{"formula": "interstitial O in amorphous InGaZnO4 (cooling rate of 3 × 10¹² K/s)", "case": "at a site where it rests at charge 0 as a peroxide ion, with O bonded to Ga at 1.98 Å, In at 2.39 Å, In at 2.48 Å, and O bonded to Zn at 2.09 Å, Zn at 2.12 Å, Ga at 2.13 Å", "xc": "DFT-r2SCAN", "remark": "a learned potential made the glass; not checked against measurements, and a related check on crystals missed; a single hole may be bound too weakly; one site in one model", "(0/1−) acceptor level below the conduction band [eV]": 0.31, "(0/1−) acceptor level above the valence band [eV]": 1.23}